First-principles data

| compound | system | theory | remark | result |
|---|---|---|---|---|
| a free-standing (001) film of 6 cation layers cut from polar orthorhombic (Pca21) Hf0.5Zr0.5O2 | polar axis c, Hf and Zr in alternate planes, 1×2 cell, with 2 × (OH⁻ added on the positive face and H⁺ added on the negative face), doped with 1 Ti for Hf per 53 Å² cell, dopants in the middle layers | r2SCAN+rVV10 | not checked against measurements | average bond-vector distortion on doping, cation layer 1 counted from the P⁺ face 0.01 angstrom; average bond-vector distortion on doping, cation layer 2 counted from the P⁺ face 0.02 angstrom; average bond-vector distortion on doping, cation layer 3 counted from the P⁺ face 0.04 angstrom; average bond-vector distortion on doping, cation layer 4 counted from the P⁺ face 0.07 angstrom; average bond-vector distortion on doping, cation layer 5 counted from the P⁺ face 0.04 angstrom; average bond-vector distortion on doping, cation layer 6 counted from the P⁺ face 0.03 angstrom |
| free-standing (101) slab of tetragonal (P42/nmc) HfO₂ with 6 cation layers | hkl referred to a 3.6×3.6×5.2 Å cell, p(1×2) surface cell, clean surfaces, 2 La substituting Hf and 1 O vacancy per 89 Å², dopants at the film centre | r2SCAN+rVV10 | not checked against measurements; the doped film is only metastable | mean Δ bond vector, doped vs undoped, cation layer 1 from the surface, symmetrized over both faces 0.14 angstrom; mean Δ bond vector, doped vs undoped, cation layer 2 from the surface, symmetrized over both faces 0.17 angstrom; mean Δ bond vector, doped vs undoped, cation layer 3 from the surface, symmetrized over both faces 0.36 angstrom |
| m-HfO₂ (-111) slab in vacuum (P21/c, 6 cation layers) | bare, Ce_Hf doping, 1 per 44 Å² cell, dopants in the first subsurface cation layer | r2SCAN+rVV10 | not checked against measurements | layer-resolved mean bond-vector change on doping, cation layer 1 from the dopant side 0.04 angstrom; layer-resolved mean bond-vector change on doping, cation layer 2 from the dopant side 0.11 angstrom; layer-resolved mean bond-vector change on doping, cation layer 3 from the dopant side 0.04 angstrom; layer-resolved mean bond-vector change on doping, cation layer 4 from the dopant side 0.01 angstrom; layer-resolved mean bond-vector change on doping, cation layer 5 from the dopant side 0.00 angstrom; layer-resolved mean bond-vector change on doping, cation layer 6 from the dopant side 0.01 angstrom |
| m-ZrO₂ (111) slab in vacuum (P21/c, 6 cation layers) | 2 Zr replaced by Gd in the middle of the film, with 1 O vacancy, per 49 Å² cell, no adsorbates | r2SCAN+rVV10 | not checked against measurements | mean Δ bond vector, doped vs undoped, cation layer 1 from the surface, symmetrized over both faces 0.05 angstrom; mean Δ bond vector, doped vs undoped, cation layer 2 from the surface, symmetrized over both faces 0.11 angstrom; mean Δ bond vector, doped vs undoped, cation layer 3 from the surface, symmetrized over both faces 0.30 angstrom |
| a free-standing (001) film of 6 cation layers cut from polar orthorhombic (Pca21) ZrO2 | polar axis c, 1×2 cell, with 2 × (OH⁻ added on the positive face and H⁺ added on the negative face), doped with 2 Y for Zr and 1 O vacancy per 53 Å² cell, dopants in the middle layers | r2SCAN+rVV10 | not checked against measurements; the doped film is only metastable | average bond-vector distortion on doping, cation layer 1 counted from the P⁺ face 0.02 angstrom; average bond-vector distortion on doping, cation layer 2 counted from the P⁺ face 0.05 angstrom; average bond-vector distortion on doping, cation layer 3 counted from the P⁺ face 0.17 angstrom; average bond-vector distortion on doping, cation layer 4 counted from the P⁺ face 0.34 angstrom; average bond-vector distortion on doping, cation layer 5 counted from the P⁺ face 0.53 angstrom; average bond-vector distortion on doping, cation layer 6 counted from the P⁺ face 0.49 angstrom |
| Pca2_1 Hf₀.₅Zr₀.₅O₂ (001) slab in vacuum (6 cation layers) | polar axis c, Hf and Zr in alternate planes, 1×2 cell, with 2 × (OH⁻ added on the positive face and H⁺ added on the negative face), doped with 1 Y for Hf and 1 interstitial H per 53 Å² cell, dopants in the outermost cation layer at the polarization's positive face | r2SCAN+rVV10 | not checked against measurements; includes a lasting rearrangement of the host | average bond-vector distortion on doping, cation layer 1 counted from the P⁺ face 0.22 angstrom; average bond-vector distortion on doping, cation layer 2 counted from the P⁺ face 0.10 angstrom; average bond-vector distortion on doping, cation layer 3 counted from the P⁺ face 0.04 angstrom; average bond-vector distortion on doping, cation layer 4 counted from the P⁺ face 0.01 angstrom; average bond-vector distortion on doping, cation layer 5 counted from the P⁺ face 0.01 angstrom; average bond-vector distortion on doping, cation layer 6 counted from the P⁺ face 0.00 angstrom |
| Pca2_1 ZrO₂ (001) slab in vacuum (6 cation layers) | polar along c, 1×2 in-plane supercell, 2 ion pairs adsorbed (OH⁻ on the positive side, H⁺ on the negative side), 1 substitutional calcium on zirconium sites and 1 oxygen vacancy per 53 Å² supercell, dopants in the cation plane nearest the negative polar surface | r2SCAN+rVV10 | not checked against measurements; includes a lasting rearrangement of the host | average bond-vector distortion on doping, cation layer 1 counted from the P⁺ face 0.00 angstrom; average bond-vector distortion on doping, cation layer 2 counted from the P⁺ face 0.01 angstrom; average bond-vector distortion on doping, cation layer 3 counted from the P⁺ face 0.02 angstrom; average bond-vector distortion on doping, cation layer 4 counted from the P⁺ face 0.07 angstrom; average bond-vector distortion on doping, cation layer 5 counted from the P⁺ face 0.30 angstrom; average bond-vector distortion on doping, cation layer 6 counted from the P⁺ face 0.50 angstrom |
| a free-standing (0001) film of 7 cation layers cut from α (corundum, R-3c) Al2O3 | indexed on a 4.8 × 4.8 × 13.0 Å cell, 2×2 cell, bare, doped with 1 Sc for Al per 78 Å² cell, dopants in the outermost cation layer | r2SCAN+rVV10 | not checked against measurements | layer-resolved mean bond-vector change on doping, cation layer 1 from the dopant side 0.10 angstrom; layer-resolved mean bond-vector change on doping, cation layer 2 from the dopant side 0.02 angstrom; layer-resolved mean bond-vector change on doping, cation layer 3 from the dopant side 0.01 angstrom; layer-resolved mean bond-vector change on doping, cation layer 4 from the dopant side 0.01 angstrom; layer-resolved mean bond-vector change on doping, cation layer 5 from the dopant side 0.00 angstrom; layer-resolved mean bond-vector change on doping, cation layer 6 from the dopant side 0.00 angstrom |
| antipolar Pbca ZrO₂ (001) slab in vacuum (6 cation layers) | indexed on a 10.1 × 5.3 × 5.1 Å cell, clean surfaces, 1 Si substituting for Zr per 53 Å² cell, dopants in the surface cation layer | r2SCAN+rVV10 | not checked against measurements | layer-resolved mean bond-vector change on doping, cation layer 1 from the dopant side 0.74 angstrom; layer-resolved mean bond-vector change on doping, cation layer 2 from the dopant side 0.21 angstrom; layer-resolved mean bond-vector change on doping, cation layer 3 from the dopant side 0.10 angstrom; layer-resolved mean bond-vector change on doping, cation layer 4 from the dopant side 0.04 angstrom; layer-resolved mean bond-vector change on doping, cation layer 5 from the dopant side 0.01 angstrom; layer-resolved mean bond-vector change on doping, cation layer 6 from the dopant side 0.01 angstrom |
| Pca2_1 Hf₀.₅Zr₀.₅O₂ (010) slab in vacuum (6 cation layers) | polarization parallel to c, Hf–Zr alternating plane stacking, 2 by 1 cell, uncovered surfaces, 2 La for Hf with 1 O vacancy per 53 Å² of cell area, dopants mid-slab | r2SCAN+rVV10 | not checked against measurements; the doped film is only metastable | mean Δ bond vector, doped vs undoped, cation layer 1 from the surface, symmetrized over both faces 0.08 angstrom; mean Δ bond vector, doped vs undoped, cation layer 2 from the surface, symmetrized over both faces 0.25 angstrom; mean Δ bond vector, doped vs undoped, cation layer 3 from the surface, symmetrized over both faces 0.39 angstrom |